Calculated properties

YScHf2N4 (Imma)
functional: r2SCAN
Y 4d PDOS per atom integrated over occupied states: 1.7
Y 4d-band center vs. EF (occupied states): -4.27 eV
Sc 3d PDOS per atom integrated over occupied states: 1.5
Sc 3d-band center vs. EF (occupied states): -3.79 eV
Hf 5d PDOS per atom integrated over occupied states: 2.2
Hf 5d-band center vs. EF (occupied states): -4.69 eV

tetragonal Rb2NaHfOF5 (I4mm)
functional: r2SCAN
valence-band separation Ev1 − Ev2: 0.00 eV

orthorhombic La4Ni3Ge (Pmm2)
functional: r2SCAN
La 5d PDOS at EF (states/eV/La atom): 0.85
La 4f PDOS at EF (states/eV/La atom): 0.070
Ni 3d PDOS at EF (states/eV/Ni atom): 0.47
Ge 4s PDOS at EF (states/eV/Ge atom): 0.008
Ge 4p PDOS at EF (states/eV/Ge atom): 0.21

tetragonal AgSiBO4 (I-4)
functional: HSE06
theoretical Eg (direct): 4.98 eV
theoretical electronic band gap Eg with SOC included: 4.38 eV

orthorhombic Pd2SnSb (Pbcm)
functional: r2SCAN
width of the hyperbolic region: 0.00 eV
mean imaginary part of the interband dielectric function from 800 to 2500 nm: 37

rhombohedral RaPuCl6 (R-3)
functional: r2SCAN+rVV10 shifted to the HSE06 gap
long-wavelength limit of the optical refractive index n∞: 1.77
electronic contribution to the dielectric constant: 3.12
index of refraction n for 589 nm light: 1.81
Δn(λ → ∞): 0.026
birefringence at a wavelength of 589 nm: 0.034
Vd: 22

rhombohedral Ca3Au8Sn (R3m)
functional: r2SCAN
Fermi-level density of states g(EF) in the presence of SOC: 0.27 per eV per atom

monoclinic Cu2CdSnTe3Se (Cm)
functional: r2SCAN+rVV10
mean Cu Bader volume: 16.7 Å³
mean Cd Bader volume: 23.5 Å³
mean Sn Bader volume: 25.4 Å³
mean Te Bader volume: 37.7 Å³
mean Se Bader volume: 30.7 Å³